1. trigonal GeSiC(11-20) (space group P3m1), 6.6 Å film: GGA-PBE (remark: doubtful: it includes the strain energy of another functional's geometry) E_surf 0.97 J/m²
2. SrBiTe2F, neutral Bi antisite on the Sr site in a sheet, 20-atom cell: GGA-PBEsol (remark: doubtful: the moment doesn't fit the electron count, so bands are partly filled on this k-mesh) cell spin magnetic moment 0.778 μ_B, largest single-site spin moment (m_max) 0.100 μ_B
3. B3 ZnO: GGA-PBEsol heat of formation -1.46 eV atom⁻¹; vs lab value: ZnO (hexagonal, P63mc): formation enthalpy = -83.36 kcal/mol (298 K)
4. KMo2AgC2 (space group P-6m2): revPBE density of states N(E) averaged over approximately EF ± 0.4 eV 0.701 states/eV per atom
5. rocksalt AgCl (space group Fm-3m), Mn-on-Ag substitution, 1 in 16: GGA-PBE (remark: doubtful: the moment doesn't fit the electron count, so bands are partly filled on this k-mesh) calculated largest Eg near the Fermi energy 1.114 eV, calculated ε(lowest unoccupied) − ε(highest occupied) 0.000 eV; vs lab value: undoped AgCl (rock-salt, Fm-3m): band gap = 3.2 eV (300 K, indirect)
6. Si2CGe (space group P3m1), N substituting for C, 1 in 9: GGA-PBEsol density of states N(E) averaged over approximately EF ± 0.4 eV 0.226 states/eV per atom
7. rhombohedral YLuSe2F2 (space group R-3m), Zr-on-Lu substitution, 1 in 4: GGA-PBE (remark: doubtful) cell spin magnetic moment 0.111 μ_B, largest single-site spin moment (m_max) 0.044 μ_B
8. InAl2As3 (space group I-4m2), (100) surface, 6.1 Å film: DFT-LDA mean distance to the closest neighbouring atom 2.475 angstrom, film thickness measured between the outermost atomic centers 4.697 angstrom, smallest interatomic separation 2.435 angstrom
9. orthorhombic ordered Sb2Se1.5Te1.5 (space group Pmn21): PBE+D3(BJ) mh* (harmonic average over directions) 0.748 m_0, Voigt–Reuss–Hill shear modulus 11.70 GPa, isotropic Young's modulus in the Voigt–Reuss–Hill (VRH) scheme 31.27 GPa, Poisson's ratio (Voigt–Reuss–Hill average) 0.336
10. trigonal PdNiSi (space group P31m), Sb-on-Si substitution (next to 6 Ni and 3 Pd), 1 in 9: r2SCAN meta-GGA a-axis lattice constant 6.126 angstrom, unit cell dimension c 3.565 angstrom, average distance from the dopant site to its 9 nearest neighbors 2.503 angstrom, volume change per atom 3.319 %
11. cubic Cu (space group Fm-3m): GGA-PBE a-axis lattice constant 3.633 angstrom, ρ_calc 8.802 g cm⁻³, mean distance to the closest neighbouring atom 2.569 angstrom, average distance between Cu and its 12 nearest neighbours 2.569 angstrom; vs lab value: a = 3.615 Å (fcc, precise measurement), density = 8.93 g/cm³ (wire)
12. hexagonal MoSeTe (space group P63mc): TPSS mh* (harmonic average over directions) 1.135 m_0
13. 3C-SiC(110), 10.8 Å film, hydrogen-capped: GGA-PBEsol E_vac − E_CBM 3.39 eV
14. tetragonal ordered Sn0.75Ge0.25O (space group I4mm), 2D sheet, 1 layer: TPSS electron band mass 0.44 m_0
15. monoclinic Y2TaNbO8 (space group P2), neutral Nb antisite on the Y site (site 2 of 2), 24-atom cell: TPSS cell spin magnetic moment 2 μ_B, largest single-site spin moment (m_max) 1.128 μ_B
16. hexagonal Pb6SiO8 (space group P63mc), neutral Si antisite on the Pb site (site 1 of 2), 30-atom cell: HSE06@PBE calculated largest Eg near the Fermi energy 2.237 eV, calculated ε(lowest unoccupied) − ε(highest occupied) 2.237 eV
17. 4H-Ge (space group P63/mmc), neutral Ge vacancy (site 1 of 2), 32-atom cell, from the pure elements: MS2 (remark: doubtful: it includes the strain energy of another functional's geometry) formation energy 2.85 eV
18. Ta2NbGe6 (space group C222): SCAN (remark: doubtful: it includes the strain energy of another functional's geometry) heat of formation -0.31 eV atom⁻¹
19. hexagonal MoAl5 (space group P6322): MACE-MPA-0 (machine-learned potential) heat of formation -0.25 eV atom⁻¹
20. rocksalt CsCl (space group Fm-3m), neutral Cs vacancy, 32-atom cell: GGA-PBEsol cell spin magnetic moment 0.972 μ_B, largest single-site spin moment (m_max) 0.051 μ_B
21. orthorhombic SnSeS(110) (space group Imma), 8.0 Å film: GGA-PBE (remark: doubtful: it includes the strain energy of another functional's geometry) E_surf 0.23 J/m²
22. tetragonal La2Ni2In (space group P4/mbm), neutral Ni vacancy, 30-atom cell, from the pure elements: GGA-PBEsol formation energy 0.43 eV
23. cubic Co3NiH4 (space group Pm-3m): vdW-DF-cx density of states N(E) averaged over approximately EF ± 0.4 eV 0.829 states/eV per atom, spin polarisation in the vicinity of the Fermi level -59.26 %, largest single-site spin moment (m_max) 0.979 μ_B
24. α-Ta: WC density of states N(E) averaged over approximately EF ± 0.4 eV 1.314 states/eV per atom
25. CsCl-type CsI(110), 6.4 Å film: r2SCAN meta-GGA E_vac − E_CBM 1.00 eV; vs lab value: CsI (Pm-3m): electron affinity = 0.1 eV
26. hexagonal ordered NbS0.5Se1.5 (space group P-6m2), neutral Se vacancy (site 2 of 3), 36-atom cell, from the pure elements: PBE+D3(BJ) formation energy 2.65 eV
27. orthorhombic TiVO4 (space group Cmmm), neutral Ti vacancy, 24-atom cell: WC (remark: doubtful: the average over energy may be far from the value at the Fermi level itself, and can even change the other way) density of states N(E) averaged over approximately EF ± 0.4 eV 0.047 states/eV per atom
28. monoclinic Pt3PdGe2Si2 (space group Pm), Ga-on-Ge substitution (site 2 of 2), 25% Ga: DFT-LDA density of states N(E) averaged over approximately EF ± 0.4 eV 0.249 states/eV per atom
29. cubic Li2ZnGe(110) (space group F-43m), 6.5 Å film: DFT-LDA (remark: doubtful: it includes the strain energy of another functional's geometry) E_surf 1.04 J/m²
30. orthorhombic Ga3AsN2(010) (space group Cmc21), 8.9 Å film: r2SCAN meta-GGA E_vac − E_CBM 3.87 eV
31. rhombohedral Al2AsBi(11-20) (space group R3m), 4.2 Å film: revPBE (remark: doubtful: it includes the strain energy of another functional's geometry) E_surf 0.27 J/m²
32. trigonal MnNiSeTe(11-20) (space group P3m1), 5.8 Å film: PET-OMat-S (machine-learned potential) E_surf 0.20 J/m²